{"compound": "a free-standing (001) film of 8 cation layers cut from tetragonal (P42/nmc) HfO2", "system": "indexed on a 3.6 × 3.6 × 5.2 Å cell, with 2 H2O taken up on each face per 25 Å² cell", "method": "r2SCAN+rVV10", "remark": "not checked against measurements; it may have no barrier to the lower form; only metastable", "effective coordination number in cation layer 1 (counted from the surface, mean of both faces)": 7.6, "effective coordination number in cation layer 2 (counted from the surface, mean of both faces)": 6.9, "effective coordination number in cation layer 3 (counted from the surface, mean of both faces)": 7.2, "effective coordination number in cation layer 4 (counted from the surface, mean of both faces)": 7.1}
{"compound": "a free-standing (100) film of 8 cation layers cut from tetragonal (P42/nmc) Hf0.5Zr0.5O2", "system": "indexed on a 3.6 × 3.6 × 5.2 Å cell, Hf and Zr in alternate planes, 1×2 cell, bare", "method": "r2SCAN+rVV10", "remark": "not checked against measurements; the film left that phase as it relaxed, and what it became depends on the search", "effective coordination number in cation layer 1 (counted from the surface, mean of both faces)": 5.6, "effective coordination number in cation layer 2 (counted from the surface, mean of both faces)": 6.5, "effective coordination number in cation layer 3 (counted from the surface, mean of both faces)": 6.3, "effective coordination number in cation layer 4 (counted from the surface, mean of both faces)": 6.4}
{"compound": "free-standing (101) slab of polar orthorhombic (Pca21) ZrO2 with 12 cation layers", "system": "polarization along c, per 37 Å² cell: 3 H2O on each side, 1 H⁺ removed from the positive side and added to the negative side", "method": "r2SCAN+rVV10", "remark": "not checked against measurements", "effective coordination number in cation layer 1 (counted from the polarization's positive face)": 6.0, "effective coordination number in cation layer 2 (counted from the polarization's positive face)": 7.0, "effective coordination number in cation layer 3 (counted from the polarization's positive face)": 6.8, "effective coordination number in cation layer 4 (counted from the polarization's positive face)": 6.8, "effective coordination number in cation layer 5 (counted from the polarization's positive face)": 6.8, "effective coordination number in cation layer 6 (counted from the polarization's positive face)": 6.8}